| Formula | System | Theory | Remark | Ga 1s binding energy shift without final-state effects, relative to the Ga average in the defect-free film [eV] | Initial-state Ga 1s core-level binding energy shift relative to the same atom in the defect-free structure [eV] |
|---|---|---|---|---|---|
| amorphous InGaZnO4 generated with a cooling rate of 3 K/ps | Ga atom (bonded to 5 O; 2.90 Å from the defect) at an O vacancy (charge 0; the missing O was bonded to 3 In; nearest metals In at 1.7 Å, In at 2.1 Å, In at 2.4 Å, Ga at 2.9 Å and Ga at 3.5 Å) | r²SCAN | not checked against measurements; a learned potential made the glass; with the core hole its sign may differ | 0.19 | 0.31 |